γ-molybdenum monocarbide(11-20) slab (space group P-6m2), d_slab = 7.3 Å / PBE / work function φ: 4.22 eV [measured: MoC (phase not stated): work function 3.8 eV]
Zr4AgCu (space group C2/m), (100) surface, 22.7 Å film / r2SCAN / work function φ: 3.80 eV